Computed values

We ran ωB97M-V//ωB97X-D3(BJ) on gaseous Ta(SiCl3)Cl3 (name: trichloro(trichlorosilyl)tantalum) (remark: not checked against measurements) and found that its adiabatic ionisation potential (AIP) for forming the rearranged cation is 7.34 eV. We ran RPBE on Sn at the Σ7 (321)[-111] symmetric tilt grain boundary in fcc Au (one solute atom per 0.95 nm²) (remark: only its sign in r2SCAN was checked against measurements) and found that its change in Griffith work of interfacial separation per solute atom (Rice-Wang, negative if embrittling), solute at the energetically preferred site on either fracture surface is -0.41 eV.